DFT results

Formula; Symmetry; System; Functional; Remark; Result
CoS2O6F2; P-3; sheet, 1 layer; HSE; -; largest local magnetic moment (spin contribution) 2.767 μ_B
barium vanadium oxide BaV3O8; P21/m; -; HLE16; -; largest local magnetic moment (spin contribution) 1.288 μ_B
lithium chromium bromide LiCrBr4; P2/m; -; TASK; -; largest local magnetic moment (spin contribution) 3.353 μ_B
gadolinium telluride Gd2Te3; Pnma; (100) slab, t_film = 17.9 Å; HISS; -; largest local magnetic moment (spin contribution) 7.082 μ_B
manganese aluminum silicide MnAlSi; Pnma; (010) slab, t_film = 7.6 Å; r²SCAN; doubtful; largest local magnetic moment (spin contribution) 3.372 μ_B
neodymium phosphide NdP5; P21/m; (001) slab, t_film = 5.2 Å; PBEsol+SOC; -; "largest local magnetic moment (spin contribution) 2.963 μ_B; highest atom-resolved orbital moment m_L in absolute value 2.021 μ_B"
CaMnF6; P312; -; r²SCAN; -; largest local magnetic moment (spin contribution) 2.568 μ_B
sodium chromium fluoride Na2CrF4; P21/c; -; r²SCAN; -; largest local magnetic moment (spin contribution) 3.270 μ_B